First-principles data

DFT-r2SCAN predicts that an Er₂PbPt₂Sm₃(112) slab (space group I4̄2m, #121) has a surface energy per unit area of 1.06 J/m^2. DFT-r2SCAN predicts that an Al₃Ir₈Li₃Sn₅Ta₈(112) slab (space group Cm, #8) (remark: may be polar) has a surface energy per unit area of 2.29 J/m^2.